Calculated properties

α-cristobalite SiO2(101) with 4.9 single silanols per nm², O atom (in C2H6AlO; bonded to H and Al; accepting an H bond from O) of the adsorbed product of the step O-AlEt2* + H2O → O-AlEt(OH)* + C2H6 (earlier: AlEt3 monomer binds at O-H and loses Et as C2H6), coverage 0.61 per nm²; r2SCAN+rVV10 (remark: the product may have lower forms); O–H bond length: 0.96 angstrom; O–Al bond length: 1.74 angstrom; acceptor···H separation in the H bond accepted from O–H: 1.64 angstrom; z − z(top heavy atom of the adsorbate-free surface): 1.2 angstrom